{"formula": "Ca4Al6O13", "sg": "I-43m", "xc": "HSE06 hybrid DFT", "formation enthalpy [eV atom⁻¹]": -3.14}
{"formula": "SrCu2", "sg": "I41/amd", "xc": "HSE06 hybrid DFT", "formation enthalpy [eV atom⁻¹]": -0.06}
{"formula": "NbVN2", "sg": "P3m1", "xc": "HSE06 hybrid DFT", "formation enthalpy [eV atom⁻¹]": -0.82}
{"formula": "Zr6CSb", "sg": "R-3", "xc": "DFT (PBEsol)", "formation enthalpy [eV atom⁻¹]": -0.44}